Calculated properties

[GGA-PBEsol] NaLi₇HfO₆ (space group P1, #1): energy of mixing from Li8HfO6 and Na8HfO6 in the R-3 structure = 37.77 meV/atom
[GGA-PBEsol] Na₆Li₂HfO₆ (space group P1, #1) (remark: doubtful: the cell and its end members may not have kept one structure): energy of mixing from Li8HfO6 and Na8HfO6 in the R-3 structure = -1.368 meV/atom